DFT results

- S-covered Ag(111) at a coverage of 3.5 S atoms/nm², starting from the clean surface, 0.86 nm^2 surface supercell: r2SCAN+rVV10 (remark: from a provisional projection) mean S-Ag ICOHP (added S bonded to 3 Ag, in an fcc hollow) -1.99 eV, mean S-Ag bond order ICOBI (added S bonded to 3 Ag, in an fcc hollow) 0.35